Compound & Space group & Functional & C$_{abs}$/V of a small sphere in water (400–700 nm) [μm²/μm³] & C$_{abs}$/V of a small sphere in water (700–1350 nm) [μm²/μm³] \\
\hline
Pt3GeBi5 & P31m & r2SCAN+rVV10 & 11 & 3.8 \\